Computed values

When Hf3Fe4Sn intermetallic [R-3m] is calculated with vdW-DF2, the formation enthalpy is -0.26 eV atom⁻¹.

When AlN [Fm-3m] (-3% uniaxial strain along [110]) is calculated with DFT-LDA, the mh* (harmonic average over directions) is 0.607 m_0, the strain energy is 14.46 meV per atom and the tension-positive uniaxial stress is -19.86 GPa.